DFT results

| Crystal | Symmetry | System | Functional | Remark | Result |
|---|---|---|---|---|---|
| In4Ga3P2As5 | R3m | - | PBEsol0 | - | computed max. energy gap near E_F 1.028 eV; computed energy gap between occupied and unoccupied states 1.028 eV |
| InAl3BAs5 | R3m | Pb-on-In substitution (PbIn), substituted fraction x = 1/4 | r2SCAN | doubtful: the moment doesn't fit the electron count, so bands are partly filled on this k-mesh | net magnetic moment of the simulation cell (spin only) 0.556 μ_B; maximum local spin moment 0.091 μ_B |
| Ba3Ag4Sn2(0 1 0) surface | C2/m | 9.6-Å-thick slab | LDA | - | electronic density of states near the Fermi level (within about 0.2 eV) 0.714 states/eV per atom |
| ScPt2Zn3 | P6/mmm | - | MS-PBEl | - | electronic density of states near the Fermi level (within about 0.4 eV) 0.472 states/eV per atom |
| Y5PtSe4 | Fmmm | Te-on-Se substitution (TeSe) (site 1 of 2), substituted fraction x = 1/12 | BEEF-vdW | doubtful: it includes the strain energy of another functional's geometry | substitution energy 1.23 eV |
| Nb3V4Sn2 | P-3m1 | neutral vanadium vacancy (Vac_V) (next to 1 V), supercell of 36 atoms | r2SCAN | doubtful: the cells may be in different spin or electronic states, so their differences needn't come from the stated change | electronic density of states near the Fermi level (within about 0.4 eV) 0.633 states/eV per atom; degree of spin polarisation around E_F -3.45 %; net magnetic moment of the simulation cell (spin only) 3.505 μ_B; maximum local spin moment 2.107 μ_B |
| PdAl2 | Fm-3m | Co-on-Al substitution (CoAl), substituted fraction x = 1/16 | LDA | - | electronic density of states near the Fermi level (within about 0.4 eV) 0.424 states/eV per atom; net magnetic moment of the simulation cell (spin only) 0.000 μ_B; maximum local spin moment 0.000 μ_B; degree of spin polarisation around E_F -5.26 % |
| PtPd4Cu3 | Pmma | - | r2SCAN | - | unit-cell parameter a 8.851 Å; b-axis length 5.385 Å; c lattice constant 4.638 Å |
| InAsS3 | - | two-dimensional structure | HSEsol | - | conduction band minimum below the vacuum level 4.52 eV |
| SrRh2B2(0 1 0) surface | Fddd | 7.0-Å-thick slab | PET-OMat-S (machine-learned potential) | - | surface energy 1.30 J/m2 |
| KTlAu2Te2 | P-3m1 | neutral K interstitial, 24-atom cell | PBEsol | - | electronic density of states near the Fermi level (within about 0.4 eV) 0.192 states/eV per atom |
| B2 TiRu | Pm-3m | erbium atom occupying a ruthenium lattice site, 1 in 16 | PBEsol | doubtful: the run may have ended in a false, metastable or unconverged electronic or spin state | electronic density of states near the Fermi level (within about 0.4 eV) 0.683 states/eV per atom; degree of spin polarisation around E_F -28.56 %; net magnetic moment of the simulation cell (spin only) 2.635 μ_B; maximum local spin moment 2.513 μ_B |
| ZrVMoGa4 | I-4m2 | - | PBEsol | - | atomic volume 15.4 Å³/atom |
| Sr2NH | P-3m1 | - | PBEsol | - | average high-frequency dielectric constant 6.207; polarization-averaged long-wavelength refractive index 2.491 |
| TiNi3Al4 | I4/mmm | - | MEAM (force field) | doubtful: it relaxed to a cell whose proportions differ from the given one's by over 8% | atomic volume 13.4 Å³/atom |
| MgB4 | Pnma | - | HSE12s | - | computed minimum vertical band gap 1.052 eV |
| Be12Ti | I4/mmm | - | r2SCAN | - | electronic density of states near the Fermi level (within about 0.4 eV) 0.191 states/eV per atom |
| rammelsbergite (NiAs2) | Pnnm | (100) surface, 4.7 Å film | PBEsol | - | surface energy 1.59 J/m2 |
| Ti3VGeSi7 | P2 | neutral Ti vacancy (Vac_Ti) (next to 2 Ge, 8 Si and 4 Ti), supercell of 36 atoms | optB88-vdW | - | electronic density of states near the Fermi level (within about 0.4 eV) 0.424 states/eV per atom |
| Sr2Cu2Zn | Immm | (100) surface, 4.2 Å film | HISS | doubtful | work function 2.50 eV |
| SrAcO2I | I4mm | - | TASK | - | computed band gap 5.26 eV |
| Sn2HfSiO6 | R3 | - | rMS-RPBEl | - | direction-averaged hole mass m_h (harmonic mean) 0.462 mₑ |
| Sc5MoN6 | C2/m | O-on-N substitution (ON) (site 2 of 2), substituted fraction x = 1/18 | PBEsol+DMFT | - | largest long-lived d-shell local moment in the paramagnetic state 1.028 μ_B; instantaneous d-shell moment (maximum over sites) 1.947 μ_B |
| Ag8As(1 0 0) surface | I4/mmm | 17.3-Å-thick slab | r2SCAN | - | work function 4.09 eV |